Calculated properties

At the MACE-MPA-0 (machine-learned potential) level, hcp Cr shows an energy relative to bcc of 430.8 meV atom⁻¹. At the ADP (force field) level, hcp Nb (P63/mmc) (remark: doubtful: it relaxed to a cell whose proportions differ from the given one's by over 8%) shows an energy relative to bcc of 183.6 meV atom⁻¹. At the MACE-MPA-0 (machine-learned potential) level, Mo (P63/mmc) shows an energy relative to bcc of 431.5 meV atom⁻¹. At the LDA (VWN) level, Rb (I4_1/amd) (remark: doubtful: it includes the strain energy of another functional's geometry) shows an energy relative to bcc of 58.61 meV atom⁻¹. According to PET-OMat-S (machine-learned potential), Pd (Fm-3m) has an energy relative to bcc of -38.96 meV atom⁻¹. At the RPA@r2SCAN level, 9R Li (remark: doubtful: it includes the strain energy of another functional's geometry) shows an energy relative to bcc of -7.54 meV atom⁻¹.